With r²SCAN+U, we obtain for Mn3B7O13F boracite a bulk over shear modulus of 1.66, a longitudinal sound speed of 8.62 km/s, a transverse sound speed of 4.98 km/s, a mean sound speed of 5.53 km/s, a Debye temperature of 776 K and a minimum lattice thermal conductivity of 2.3 W/(m K).

With r²SCAN+rVV10, we obtain for MnTiSe4 [P2/m] a formation energy of -0.97 eV/atom.

With r2SCAN meta-GGA, we obtain for Ca3ScRh8 [R3m] a plasma frequency of 4.43 eV, a rms Fermi velocity of 3.73 ×10⁵ m/s, a resistivity times mean free path of 10.4 ×10⁻¹⁶ Ω m², a lowest plasma frequency of 4.26 eV, a highest plasma frequency of 4.51 eV and a resistivity times mean free path along best axis of 10.0 ×10⁻¹⁶ Ω m².

Calculations on ZrTa2 [Fd-3m] with r2SCAN meta-GGA yield a states at Fermi level with spin-orbit coupling of 1.84 per eV per atom and a cohesive energy with spin-orbit coupling of 6.79 eV/atom.

With r²SCAN+rVV10, we obtain for MnZrTe3 [P21/m] a mean electron effective mass of 0.66 m_e.

With r²SCAN+rVV10, we obtain for Tl2SrCdCl6 [R-3] a mean electron effective mass of 0.81 m_e.

Calculations on BaAu2GeSeS3 [P1] with r²SCAN+rVV10 yield a mean Bader charge (Ba) of 1.55 e, a mean Bader charge (Au) of 0.05 e, a mean Bader charge (Ge) of 1.29 e, a mean Bader charge (Se) of -0.62 e and a mean Bader charge (S) of -0.78 e.

Calculations on ScHfTaO6 [P42nm] with r2SCAN meta-GGA yield a volume of 12.1 Å³/atom.

With r²SCAN+rVV10, we obtain for Pb2PaBr8 [C2/m] a field gradient Vzz (Pb) of -39.9 ×10²¹ V/m² and a field gradient's asymmetry (Pb) of 0.73.

With r²SCAN shifted to the HSE06 gap, we obtain for NaRhF4 [P21/c] a refractive index at long wavelengths of 1.75, an electronic permittivity of 3.06, a refractive index at 589 nm of 1.82, a birefringence at long wavelengths of 0.132, a birefringence at 589 nm of 0.197 and a Abbe number of 12.

Calculations on Tutton's salt Rb2Cr(SO4)2·6H2O with r²SCAN+U yield a nearest neighbours (H–O) of 0.98 Å, a nearest neighbours (S–O) of 1.47 Å, a nearest neighbours (Cr–O) of 2.04 Å and a nearest neighbours (Rb–O) of 2.93 Å.

With r2SCAN meta-GGA, we obtain for Ca2Au3Ga4Al [P-4m2] a states at the Fermi level per eV per atom of its element (Ca 3d) of 0.35, a states at the Fermi level per eV per atom of its element (Au 5d) of 0.11, a states at the Fermi level per eV per atom of its element (Ga 4s) of 0.046, a states at the Fermi level per eV per atom of its element (Ga 4p) of 0.50 and a states at the Fermi level per eV per atom of its element (Al 3p) of 0.25.

Calculations on α-Cs3Sb2Cl9 [P-3m1] with r²SCAN+rVV10 yield an electron density of states mass of 2.6 m_e, an effective density of conduction states at 300 K of 1e+20 per cm³, a distance to the next conduction band of 0.00 eV, a hole mass of 0.90 m_e, a hole density of states mass of 1.1 m_e and an effective density of valence states at 300 K of 2.7e+19 per cm³.

With r2SCAN meta-GGA, we obtain for VPd4Pt3 [Pmmn] a mean Bader charge (V) of 1.42 e, a mean Bader charge (Pd) of -0.07 e and a mean Bader charge (Pt) of -0.38 e.

Calculations on ScMgIn [P63/mmc] with r2SCAN meta-GGA yield a quadrupole coupling size (Mg) of 6.53 MHz, a highest NQR line (Mg) of 1.96 MHz, a field gradient Vzz (In) of 7.14 ×10²¹ V/m², a field gradient's asymmetry (In) of 0.00, a quadrupole coupling size (In) of 133 MHz and a highest NQR line (In) of 22.2 MHz.

Calculations on Li2CrO2F [P-3m1] with r²SCAN+U yield a net magnetic moment of 0.00 μB/atom.